Simulation summary

* GaAl3PAs3 (space group Pmm2), Vac_{As}[0] defect (next to 4 Al), supercell size: 32 atoms: SCAN net spin moment of the cell 1 μB, largest spin moment on one atom 0.087 μB
* 8H-ZnS (space group P63mc), Ti_{Zn} defect (site 4 of 4), 1 out of 24: r2SCAN+D3(BJ) net spin moment of the cell 2 μB, largest spin moment on one atom 1.477 μB
* Cs3IrO4 (space group I4/mmm), S_{O} defect, 1 out of 16: DFT (r2SCAN) net spin moment of the cell 8 μB, largest spin moment on one atom 0.789 μB
* PbFCl-type CaHCl (space group P4/nmm), Na_{Ca} defect, 1 out of 8: MS-PBEl net spin moment of the cell 1 μB, largest spin moment on one atom 0.057 μB